rhombohedral Sr2ZrTiB4O12 (R-3, rhombohedral) by a fit to the RPA's screening (on r2SCAN's bands) => inverse range of the screening 1.40 Å⁻¹
trigonal CdBiTeI3 (P3m1, trigonal) by DFT-HSE06 => computed band gap 2.05 eV